Within RPBE, Cu on the Ni site at the (111) twin boundary in MnP-type NiSi (1 solute atom per 1.14 nm²) (remark: not checked against measurements) is found to have a minimum segregation energy over all sites, relative to a substitutional site in bulk NiSi (negative if bound) of -0.49 eV.